Computed values

| Compound | Case | Functional | Remark | Fraction of free carriers localised on layer 1 from the bottom at a hole concentration of 0.3×10¹³ cm⁻² | Fraction of free carriers localised on layer 2 from the bottom at a hole concentration of 0.3×10¹³ cm⁻² | Fraction of free carriers localised on layer 3 from the bottom at a hole concentration of 0.3×10¹³ cm⁻² | Layer-resolved carrier fraction (layer 1 from the bottom, n_e = 0.3×10¹³ cm⁻²) | Layer-resolved carrier fraction (layer 2 from the bottom, n_e = 0.3×10¹³ cm⁻²) | Layer-resolved carrier fraction (layer 3 from the bottom, n_e = 0.3×10¹³ cm⁻²) |
|---|---|---|---|---|---|---|---|---|---|
| 3-monolayer-thick MoSe2 film stacked AbA/BcB/AbA | stacking order: bottom → top, anions: uppercase, doping: symmetric dual gate, carrier temperature: 300 K, geometry: fixed | LDA | not checked against measurements | 0.19 | 0.61 | 0.19 | 0.30 | 0.40 | 0.30 |
| 3-layer stack of H-MoTe2 in AbA BcB CaC stacking | stacking order: bottom → top, anions: uppercase, doping: symmetric dual gate, carrier temperature: 300 K, geometry: fixed | r2SCAN+rVV10 | not checked against measurements | 0.09 | 0.40 | 0.51 | 0.50 | 0.37 | 0.12 |
| 3-layer WS2 slab with the stacking sequence AbA-CaC-AbA | stacking order: bottom → top, anions: uppercase, doping: symmetric dual gate, carrier temperature: 300 K, geometry: fixed | rev-vdW-DF2 | not checked against measurements | 0.23 | 0.55 | 0.23 | 0.23 | 0.54 | 0.23 |
| a 3-layer stack of MoS2 in AbA CaC AbA stacking | sites lettered from the bottom, anions in capitals, doped by two symmetric gates, carriers at 300 K, atoms held fixed | LDA | not checked against measurements | 0.22 | 0.55 | 0.22 | 0.22 | 0.56 | 0.22 |